Computed values

Compound	Space group	Method	Result
monoclinic Tl2TcCl4F2	C2/m, no. 12	HSE06	calculated minimum vertical gap between the valence and conduction bands 2.93 eV
HfRhBi	F-43m	HSE06	calculated minimum vertical gap between the valence and conduction bands 0.75 eV; calculated band gap in the presence of spin-orbit coupling 0.75 eV; calculated minimum vertical band gap in the presence of SOC 0.75 eV
monoclinic Cu2GaAlO2(AsO4)2	P21, no. 4	HSE06	calculated minimum vertical gap between the valence and conduction bands 4.41 eV
tetragonal ordered ZnTe0.2Se0.8	I-4m2, no. 119	GW (G0W0@r2SCAN)	calculated minimum vertical gap between the valence and conduction bands 2.36 eV; quasiparticle renormalization factor Z at the VBM 0.78; quasiparticle residue at the bottom of the conduction band 0.81; calculated band gap in the presence of spin-orbit coupling 2.16 eV; calculated minimum vertical band gap in the presence of SOC 2.16 eV
Tl2Cu2Hf3Se8	C2/m	HSE06	calculated minimum vertical gap between the valence and conduction bands 1.38 eV; calculated band gap in the presence of spin-orbit coupling 1.22 eV; calculated minimum vertical band gap in the presence of SOC 1.31 eV
orthorhombic Rb2Th2S5	Cmce, no. 64	HSE06	calculated minimum vertical gap between the valence and conduction bands 1.99 eV; calculated band gap in the presence of spin-orbit coupling 1.85 eV; calculated minimum vertical band gap in the presence of SOC 1.86 eV
Li2MgIrO4	P2/m	HSE06	calculated minimum vertical gap between the valence and conduction bands 1.17 eV
tetragonal Fr2HgF5	P4/mmm, no. 123	HSE06	calculated minimum vertical gap between the valence and conduction bands 1.64 eV; calculated band gap in the presence of spin-orbit coupling 1.64 eV
C13H15N3S	Cc	r2SCAN+rVV10	calculated minimum vertical gap between the valence and conduction bands 2.87 eV
C22H24Cl4Cu2N6S2	P-1	HSE06	calculated minimum vertical gap between the valence and conduction bands 3.28 eV
rhombohedral InSnBr3	R-3, no. 148	HSE06	calculated minimum vertical gap between the valence and conduction bands 3.13 eV; calculated band gap in the presence of spin-orbit coupling 2.90 eV; calculated minimum vertical band gap in the presence of SOC 3.09 eV
FrCoFeF6	Imma	HSE06	calculated minimum vertical gap between the valence and conduction bands 3.22 eV; calculated band gap in the presence of spin-orbit coupling 2.45 eV
monoclinic C4H18Ca2Cl4O8	P21/c, no. 14	HSE06	calculated minimum vertical gap between the valence and conduction bands 6.79 eV; calculated band gap in the presence of spin-orbit coupling 6.79 eV
Lu2Mn2O7	Fd-3m	HSE06	calculated minimum vertical gap between the valence and conduction bands 2.73 eV
rhombohedral NaLi2CuF6	R3, no. 146	HSE06	calculated minimum vertical gap between the valence and conduction bands 4.44 eV
CuZnMo2O8	P1	HSE06	calculated minimum vertical gap between the valence and conduction bands 3.67 eV
Mo3SeBr7	P3m1	HSE06	calculated minimum vertical gap between the valence and conduction bands 2.68 eV
monoclinic Rb2TlPaTe4	P2/m, no. 10	r2SCAN+rVV10	calculated minimum vertical gap between the valence and conduction bands 0.77 eV; calculated band gap in the presence of spin-orbit coupling 0.34 eV
monoclinic CuTa2S6	C2/m, no. 12	HSE06	calculated minimum vertical gap between the valence and conduction bands 0.33 eV
triclinic ZnNi2O4	P1, no. 1	HSE06	calculated minimum vertical gap between the valence and conduction bands 1.35 eV
cubic Na4Ga3Ge3O12(BH4)	P-43n, no. 218	HSE06	calculated minimum vertical gap between the valence and conduction bands 5.57 eV; calculated band gap in the presence of spin-orbit coupling 5.57 eV
monoclinic RaBi2F8	C2/m, no. 12	r²SCAN	calculated minimum vertical gap between the valence and conduction bands 4.91 eV; calculated band gap in the presence of spin-orbit coupling 4.05 eV
orthorhombic silicon disulfide	I212121, no. 24	HSE06	calculated minimum vertical gap between the valence and conduction bands 3.80 eV; calculated band gap in the presence of spin-orbit coupling 3.51 eV
rhombohedral FrLuSe2	R-3m, no. 166	HSE06	calculated minimum vertical gap between the valence and conduction bands 2.77 eV; calculated band gap in the presence of spin-orbit coupling 2.37 eV; calculated minimum vertical band gap in the presence of SOC 2.59 eV